reaction Mo(N(CH3)2)2* → Mo(CH3NCH2)(N(CH3)2)* + H* on Si-terminated Mo3Si(110)
functional: harmonic transition-state theory on RPBE//rev-vdW-DF2
remark: the barrier may be too low, as DFT didn't follow the whole path
base-10 logarithm of the forward reaction rate constant in s⁻¹ at 200 °C: 6.3
base-10 logarithm of the forward reaction rate constant in s⁻¹ at 300 °C: 7.6
base-10 logarithm of the forward reaction rate constant in s⁻¹ at 400 °C: 8.5
log10 of the reverse reaction rate per site in s⁻¹ at unit coverages and 300 °C: 9.8

O atom transfer from adsorbed MoOBr₄ to the Si-terminated (112) surface of tetragonal MoSi₂, leaving MoBr₄*
functional: harmonic transition-state theory on optB88-vdW//rev-vdW-DF2
remark: the same calculation in rev-vdW-DF2 missed its lab check on barriers; the surface itself rearranges; a lower path, on which other bonds change too, may exist; only an estimate, as no saddle converged
base-10 logarithm of the forward reaction rate constant in s⁻¹ at 200 °C: 8.6
base-10 logarithm of the forward reaction rate constant in s⁻¹ at 300 °C: 9.2
base-10 logarithm of the forward reaction rate constant in s⁻¹ at 400 °C: 9.7

surface reaction CH₂CHC_ads → CHCHC_ads + H_ads on single-crystal Ru(101̄1)
functional: harmonic transition-state theory on RPBE//rev-vdW-DF2
base-10 logarithm of the forward reaction rate constant in s⁻¹ at 200 °C: 10.5
base-10 logarithm of the forward reaction rate constant in s⁻¹ at 300 °C: 10.9
base-10 logarithm of the forward reaction rate constant in s⁻¹ at 400 °C: 11.3
log10 of the reverse reaction rate per site in s⁻¹ at unit coverages and 300 °C: 7.2

the reaction CH3C(CH2)CCH* → CH2C(CH2)CCH* + H* on Ru/Si-terminated CsCl-type RuSi(110)
functional: harmonic transition-state theory on rev-vdW-DF2
remark: this method missed its lab check on barriers
base-10 logarithm of the forward reaction rate constant in s⁻¹ at 200 °C: 1.1
base-10 logarithm of the forward reaction rate constant in s⁻¹ at 300 °C: 3.2
base-10 logarithm of the forward reaction rate constant in s⁻¹ at 400 °C: 4.7
log10 of the reverse reaction rate per site in s⁻¹ at unit coverages and 300 °C: 8.8
log10 of the reaction probability per incident gas molecule at 300 °C: 0.0

loss of one O atom from adsorbed HCO to the Rh(111) surface, leaving CH* and O*, at a CHC precoverage of 4.0 per nm², simulation cell of 1.01 nm² in the surface plane
functional: harmonic transition-state theory on rev-vdW-DF2
remark: this method missed its lab check on clean surfaces' barriers; the surface itself rearranges; the layer rearranges into a lower form than its reference; counts from the reactant's rearranged layer
base-10 logarithm of the forward reaction rate constant in s⁻¹ at 200 °C: -4.1
base-10 logarithm of the forward reaction rate constant in s⁻¹ at 300 °C: -1.1
base-10 logarithm of the forward reaction rate constant in s⁻¹ at 400 °C: 1.1

surface reaction MoO(CH₂CHCH₂)_ads → MoO_ads + CH₂CHCH₂_ads over Mo(110)
functional: harmonic transition-state theory on optB88-vdW//rev-vdW-DF2
remark: the same calculation in rev-vdW-DF2 missed its lab check on barriers; no saddle, as the path falls straight to the products
base-10 logarithm of the forward reaction rate constant in s⁻¹ at 200 °C: -0.2
base-10 logarithm of the forward reaction rate constant in s⁻¹ at 300 °C: 2.0
base-10 logarithm of the forward reaction rate constant in s⁻¹ at 400 °C: 3.5
log10 of the reverse reaction rate per site in s⁻¹ at unit coverages and 300 °C: 5.6

reaction Ir(acac)(CO)2* → Ir(CH3C(O)CC(CH3)O)(CO)2* + H* on Ir(111) precovered with 7.4 O per nm², 1.61 nm² cell, acac: acetylacetonate
functional: harmonic transition-state theory on rev-vdW-DF2
remark: this method missed its lab check on clean surfaces' barriers; may be too fast, as any rise to the separated fragments isn't counted
base-10 logarithm of the forward reaction rate constant in s⁻¹ at 200 °C: 1.0
base-10 logarithm of the forward reaction rate constant in s⁻¹ at 300 °C: 3.0
base-10 logarithm of the forward reaction rate constant in s⁻¹ at 400 °C: 4.4
log10 of the reactive sticking coefficient at 300 °C, neglecting site blocking by the layer: -3.5

the reaction SiHCl2* → SiHCl* + Cl* on W(110)
functional: harmonic transition-state theory on RPBE//rev-vdW-DF2
remark: the saddle is mainly another motion than the bond's breaking
base-10 logarithm of the forward reaction rate constant in s⁻¹ at 200 °C: 12.1
base-10 logarithm of the forward reaction rate constant in s⁻¹ at 300 °C: 12.1
base-10 logarithm of the forward reaction rate constant in s⁻¹ at 400 °C: 12.2
log10 of the reverse reaction rate per site in s⁻¹ at unit coverages and 300 °C: 3.7

CNH_ads → NH_ads + C_ads on Mo₂N(001) (β phase, Mo/N surface termination)
functional: harmonic transition-state theory on rev-vdW-DF2
remark: this method missed its lab check on barriers; the program warned about an electronic state; the saddle has no imaginary mode on a rigid slab
base-10 logarithm of the forward reaction rate constant in s⁻¹ at 200 °C: -1.8
base-10 logarithm of the forward reaction rate constant in s⁻¹ at 300 °C: 0.8
base-10 logarithm of the forward reaction rate constant in s⁻¹ at 400 °C: 2.6

CHNH₂* → NH₂* + CH* on Si-terminated IrSi(011) (lattice parameters b < a < c)
functional: harmonic transition-state theory on RPBE//rev-vdW-DF2
base-10 logarithm of the forward reaction rate constant in s⁻¹ at 200 °C: 9.1
base-10 logarithm of the forward reaction rate constant in s⁻¹ at 300 °C: 9.9
base-10 logarithm of the forward reaction rate constant in s⁻¹ at 400 °C: 10.4
log10 of the reverse reaction rate per site in s⁻¹ at unit coverages and 300 °C: 7.8

surface reaction SiH₂Cl_ads → SiHCl_ads + H_ads on single-crystal Ni(111)
functional: harmonic transition-state theory on rev-vdW-DF2
remark: this method missed its lab check on barriers
base-10 logarithm of the forward reaction rate constant in s⁻¹ at 200 °C: 11.3
base-10 logarithm of the forward reaction rate constant in s⁻¹ at 300 °C: 11.6
base-10 logarithm of the forward reaction rate constant in s⁻¹ at 400 °C: 11.9
log10 of the reverse reaction rate per site in s⁻¹ at unit coverages and 300 °C: 10.8

reaction Cu(Cp)* + H* → Cu* + CpH* on Al-terminated θ-CuAl2(001)
functional: harmonic transition-state theory on RPBE//rev-vdW-DF2
remark: the saddle is only one stage's, and another may be higher; DFT didn't follow the whole path
log10(kf/s⁻¹) at 200 °C, per site at unit coverages: 1.4
log10(kf/s⁻¹) at 300 °C, per site at unit coverages: 3.3
log10(kf/s⁻¹) at 400 °C, per site at unit coverages: 4.6